DFT results

ZnMnSn₂O₆ in R3 by r2SCAN+U => m* of holes parallel to the (001) plane 10 mₑ, mh* along c 6.6 mₑ
C₁₀H₁₃ClN₃O₃P in P1̄ by r2SCAN+rVV10 => hole effective mass at 4° from the a axis 4.2 mₑ, hole mass 5° off the ab-plane normal 43 mₑ
SrCrPa₂O₈ in Cmmm by r²SCAN => mh* along a 4.0 mₑ, mh* along c 19 mₑ, hole mass along the b-axis 29 mₑ
Ac2MnInO6 in C2/m by r2SCAN+U => hole effective mass at 11° from the normal to the bc plane 0.54 mₑ, hole eff. mass (11° from c) 1.8 mₑ, hole mass along the b-axis 2.4 mₑ